Simulation summary

RPBE ΔSCF on r²SCAN+rVV10 geometries predicts that a surface Ni atom (bonded to H and 4 Si, and to Ge of the adsorbate; 0.1 Å above the adsorbate-free surface's top heavy atom) beside reacted GeH4 (split into GeH3 (on Ni and Si) and H (on Si)) on clean NiSi(010) surface (indexed in Pnma with b as the shortest axis) (coverage 0.89 × 10¹⁴ cm⁻²) (remark: its lab check passed, but had no case like this; the thin slab distorts; the surface is metastable, as it has a lower form; other products may be lower) has a Ni 2p3/2 chemical shift referenced to the substrate's own Ni 2p3/2 line of -0.52 eV.